Simulation summary

formula & space group & theory & remark & enthalpy of mixing ΔH_mix from the Immm end members Sr3SiCl2 and Pb3SiCl2 [meV/atom] \\
\hline
Cl4Pb5Si2Sr & C2/m & PET-MAD-S 1.6 (machine-learned potential) & doubtful: the cell and its end members may not have kept one structure & -86.03 \\